DFT results

With HSE06, we obtain for tetragonal TiZnIn2 (space group P4/mmm) a volume of 18.6 Å³/atom.
With GAM, we obtain for cubic RhBiSe (space group P213) a volume of 23.0 Å³/atom.
With MACE-MPA-0 (machine-learned potential), we obtain for MnOsAl (space group P4/nmm) a shear modulus (Hill average) of 113.0 GPa, a Young's modulus (Hill average) of 288.4 GPa, an elastic constant C11 of 456.5 GPa, an elastic constant C12 of 67.94 GPa, an elastic constant C13 of 182.6 GPa and an elastic constant C33 of 217.7 GPa.
With N12, we obtain for rhombohedral Al5N2P2Sb (space group R3m) (on the lattice of Ga5N2P2Sb) (remark: doubtful) a density of states within about 0.2 eV of the Fermi level of 0.212 states/eV per atom.